Task: estimate the DD-r2SCAN result for Ag substituting for Ga in monoclinic gallium oxide (at the Ga site with 6 O neighbors (average distance 2.00 Å), spin moment 0 μB in the +2 charge state and 1 μB in the +1 charge state) (remark: a lower electronic state was found; such values missed their lab check).
Answer: vertical emission energy if radiative (electron capture at charge +2) 3.68 eV

Q: What does HSE06 hybrid DFT give for interstitial Ta in monoclinic HfO2 [P21/c] (net spin 1 μB at charge 0 and 0 μB at charge -1) (remark: such energies were too low in their lab check)?
A: The vertical emission energy if radiative (electron capture at charge 0) is 0.08 eV and the vertical photoionization energy (electron release from charge -1) is 1.33 eV.

Q: What does HSE06 hybrid DFT give for a Si self-interstitial in alpha-quartz silica (net spin moment: 1 μB for charge +3, 0 μB for charge +2) (remark: one charge is never the lowest (negative U); an unsure charge correction; such energies were too low in their lab check)?
A: The vertical emission energy if radiative (electron capture at charge +3) is 4.52 eV and the vertical photoionization energy (hole release from charge +3) is 3.30 eV.

Q: What does r2SCAN meta-GGA give for a pair made of an Ag substitutional and a H interstitial defect in diamond cubic silicon [Fd-3m, cubic] (net spin moment: 1 μB for charge +1, 2 μB for charge 0) (remark: the spin is unsure; such energies were too low in their lab check)?
A: The vertical emission energy if radiative (electron capture at charge +1) is 0.63 eV, the vertical photoionization energy (electron release from charge 0) is 0.75 eV and the vertical photoionization energy (hole release from charge +1) is 0.15 eV.

Q: What does DD-r2SCAN give for Re substituting for Si in β-silicon nitride [P63/m, hexagonal] (net spin moment: 2 μB for charge +1, 1 μB for charge 0) (remark: such values missed their lab check)?
A: The vertical emission energy if radiative (electron capture at charge +1) is 3.58 eV, the vertical photoionization energy (electron release from charge 0) is 4.88 eV, the vertical emission energy if radiative (hole capture at charge 0) is 2.07 eV and the vertical photoionization energy (hole release from charge +1) is 3.37 eV.

Task: estimate the HISS result for P on Si's site next to interstitial H in 4H-SiC [P63mc] (on the hexagonal site of Si, net spin 1 μB at charge +1 and 0 μB at charge 0, in a metastable form at charge 0) (remark: one charge is never the lowest (negative U); such values missed their lab check).
Answer: vertical emission energy if radiative (electron capture at charge +1) 1.40 eV, vertical photoionization energy (electron release from charge 0) 2.57 eV, vertical emission energy if radiative (hole capture at charge 0) 1.11 eV and vertical photoionization energy (hole release from charge +1) 2.28 eV

Q: What does DD-r2SCAN give for Sr substituting for Ga in α-gallium nitride (net spin moment: 2 μB for charge +1, 1 μB for charge 0) (remark: such values missed their lab check)?
A: The vertical emission energy if radiative (electron capture at charge +1) is 2.47 eV and the vertical photoionization energy (hole release from charge +1) is 1.22 eV.

Q: What does HSE06 hybrid DFT give for Ru substituting for Zr in m-zirconia (net spin moment: 2 μB for charge +2, 3 μB for charge +1) (remark: the spin is unsure; a lower electronic state was found; such energies were too low in their lab check)?
A: The vertical emission energy if radiative (electron capture at charge +2) is 3.22 eV.

Task: estimate the r2SCAN meta-GGA result for Ge on N's site in wurtzite AlN [P63mc] (net spin 1 μB at charge +4 and 2 μB at charge +3) (remark: one charge is never the lowest (negative U); an unsure charge correction; such energies were too low in their lab check).
Answer: vertical emission energy if radiative (electron capture at charge +4) 3.12 eV and vertical photoionization energy (hole release from charge +4) 1.79 eV

Task: estimate the HISS result for Mn substituting for Ga in IGZO [P2/m, monoclinic] (no cation disorder, net spin moment per supercell 3 μB in charge state +1 and 4 μB in charge state 0) (remark: such values missed their lab check).
Answer: vertical emission energy if radiative (electron capture at charge +1) 1.37 eV and vertical photoionization energy (hole release from charge +1) 2.67 eV

Q: What does DD-r2SCAN give for Fe substituting for In in c-indium oxide (In site, CN = 6 (O), d_avg = 2.18 Å, M = 3 μB (q = +2), 4 μB (q = +1), metastable at q = +1) (remark: such values missed their lab check)?
A: The vertical emission energy if radiative (electron capture at charge +2) is 1.84 eV.